Formula  System  Functional  Remark  ⁷¹Ga QCC (C_Q) [MHz]
low-density a-InGaZnO₄ model with ρ = 5.24 g·cm⁻³  Ga atom (bonded to 4 O; 3.77 Å from the defect) at an O vacancy holding two H (charge 0; as two H on metals; the missing O was bonded to 2 Ga and 1 Zn; nearest metals Ga at 1.7 Å, Ga at 1.9 Å, Zn at 3.4 Å, In at 3.9 Å and Ga at 4.1 Å)  HSE06 on r2SCAN geometries  such values missed their lab check; a learned potential made the glass  15.6